formula	case	theory	result
gaseous Co(CF3)(CO)4	name: tetracarbonyl(trifluoromethyl)cobalt	ωB97X-D3(BJ)	stockholder (Hirshfeld) charge on Co -0.05 e; net Hirshfeld charge on the CF3 ligand -0.19 e; lowest carbonyl ligand Hirshfeld charge q(CO) 0.05 e; highest sum of the C and O Hirshfeld charges within one carbonyl ligand 0.08 e
gaseous Co(C2Me2)(CO)2(NO)⁻	doublet, anion of: (2-butyne)dicarbonyl(nitrosyl)cobalt	ωB97X-D3(BJ)	stockholder (Hirshfeld) charge on Co -0.01 e; Hirshfeld charge on the 2-butyne ligand -0.25 e; Hirshfeld fragment charge of each CO ligand -0.12 e; summed Hirshfeld atomic charges of the NO ligand -0.50 e; Hirshfeld ρs(Co) -0.79; Hirshfeld spin population on the 2-butyne ligand 0.01
gaseous Co(MeCp)(chd)⁻	doublet, anion of: (1,3-cyclohexadiene)(methylcyclopentadienyl)cobalt	ωB97X-D3(BJ)	stockholder (Hirshfeld) charge on Co 0.07 e; Hirshfeld charge on the MeCp ligand -0.46 e; Hirshfeld charge on the 1,3-cyclohexadiene ligand -0.60 e; Hirshfeld ρs(Co) 1.12; Hirshfeld spin population (Nα − Nβ) of the CpMe moiety 0.08; Hirshfeld spin population on the 1,3-cyclohexadiene ligand -0.20